crystal  case  functional  remark  energy of the segregated solute minus that of the solute on a substitutional site in bulk NiAl [eV]
Ta substituting for Al at the Σ5 (310)[001] symmetric tilt grain boundary in CsCl-type NiAl  substituting for Al 1.3 Å from the boundary plane, one solute atom per 0.78 nm²  r²SCAN  not checked against measurements  0.31